Crystal  Space group  Case  Theory  m_h* (harmonic average over directions) [m_0]
Bi2Sb4Se3Te6  Cm  two-dimensional structure, 2 layers  r2SCAN+D3(BJ)-ATM  0.457